Simulation summary

Q: What does B3LYP-D4/C-PCM give for the second transition state in the aqueous cleavage of the Ge-O bond of GeH3-OH by acid hydrolysis with H3O⁺ (3 further explicit waters, etchant at 1 mol/L, associative path; at this point: Ge-O breaks and H transfer)?
A: The distance between the central Ge and the leaving O is 2.535 Å and the imag. freq. (abs. value) is 279 1/cm.

Q: What does B3LYP-D4/C-PCM give for TS2 for cleavage of the Ge–O bond of the GeO2 model cluster Ge(OH)3-OGe(OH)3 by H3PO4 in water (4 further explicit waters, etchant at 1 mol/L, associative path; at this point: H transfer)?
A: The distance between the central Ge and the leaving O is 1.998 Å and the imag. freq. (abs. value) is 446 1/cm.

Task: estimate the B3LYP-D4/C-PCM result for the first TS in the Ge-O bond-breaking reaction of HF2⁻(aq) with the GeO2 model cluster Ge(OH)3-OGe(OH)3 (6 further explicit waters, etchant at 1 mol/L, associative path; at this point: Ge-F forms).
Answer: distance between the central Ge and the leaving O 1.764 Å, imag. freq. (abs. value) 97 1/cm, interatomic distance r(Ge-F) for the developing bond 2.530 Å and angle θ between the incipient bond and the bond to the leaving group (LG) 83 deg

Q: What does B3LYP-D4/C-PCM give for the third intermediate in the aqueous cleavage of the Ge-O bond of GeF3-OSi(OH)3 (a cluster model of a silicate of Ge) by F⁻ (3 further explicit waters, etchant at 1 mol/L, associative path; at this point: adduct)?
A: The distance between the central Ge and the leaving O is 2.068 Å.

Task: estimate the B3LYP-D4/C-PCM result for the intermediate in the aqueous cleavage of the Ge-O bond of Ge(GeH3)3-OH (a cluster model of germanium) by OH⁻ (3 further explicit waters, etchant at 1 mol/L, associative path; at this point: adduct).
Answer: distance between the central Ge and the leaving O 2.167 Å

Q: What does B3LYP-D4/C-PCM give for the second transition state in the aqueous cleavage of the Ge-O bond of Ge(OH)3-OSiH3 (a cluster model of SiGe's oxide) by HF2⁻ (no further explicit waters, etchant at 1 mol/L, associative path; at this point: Ge-O breaks and H transfer)?
A: The distance between the central Ge and the leaving O is 2.483 Å and the imag. freq. (abs. value) is 53 1/cm.

Q: What does B3LYP-D4/C-PCM give for the GeO2 cluster model Ge(OH)3-OGe(OH)3 in the intermediate state of its Ge–O bond-breaking reaction with F⁻ in water (6 further explicit waters, etchant at 1 mol/L, associative path; at this point: adduct)?
A: The distance between the central Ge and the leaving O is 1.860 Å, the new Ge–F bond length is 1.884 Å and the angle of the new bond relative to the bond to the leaving group is 179 deg.

Q: What does B3LYP-D4/C-PCM give for the third transition state for cleavage of the Ge–O bond in the GeO2 cluster model Ge(OH)3-OGe(OH)3 by HF2⁻ in aqueous solution (4 further explicit waters, etchant at 1 mol/L, associative path; at this point: Ge-O breaks)?
A: The distance between the central Ge and the leaving O is 2.564 Å and the imag. freq. (abs. value) is 53 1/cm.